O-vacancy–2F complex near the interface of an orthorhombic Hf₀.₅Zr₀.₅O₂(100) layer on amorphous SiO₂, 1.9 angstroms inside the SiO₂ (amorphous) from interface 1
functional: hybrid DFT (HSE06)
remark: one site in one model; not checked against measurements
binding energy (positive if bound) relative to 2 separate atoms of interstitial F 5.9 Å into the amorphous SiO2 (Fermi level at mid-gap of orthorhombic Hf0.5Zr0.5O2): 4.98 eV
binding energy (positive if bound) relative to 2 separate atoms of interstitial F 5.9 Å into the amorphous SiO2 (Fermi level at the CBM of orthorhombic Hf0.5Zr0.5O2): -0.59 eV